{"formula": "CaMg2Bi2", "sg": "P-3m1", "xc": "QSGW", "smallest direct gap from quasiparticle self-consistent GW [eV]": 1.62}